[hybrid DFT (HSE06)] UWO₄F₄, nanosheet (remark: doubtful: the cell and its end members may not have kept one structure): energy of mixing from UO2F2 and WO2F2 as such sheets = 4.267 meV/atom